Simulation summary

r²SCAN run on a-InGaZnO4 at a low density of 4.75 g/cm³, O atom (bonded to 2 In and 1 Ga; 3.68 Å from the defect) at an O vacancy (charge +2; the missing O was bonded to 1 In and 2 Ga; nearest metals In at 2.0 Å, Ga at 2.7 Å, Ga at 3.0 Å, Ga at 3.2 Å and Ga at 3.7 Å) (remark: not checked against measurements; a learned potential made the glass; includes a lasting rearrangement of the glass; without the cell's charged background, about 0.2 eV higher per unit of positive charge; with the core hole its sign may differ) finished: O 1s binding energy shift without final-state effects, relative to the O average in the defect-free film = -0.09 eV, O 1s binding energy shift in the initial-state approximation, relative to the same atom without the defect = -0.30 eV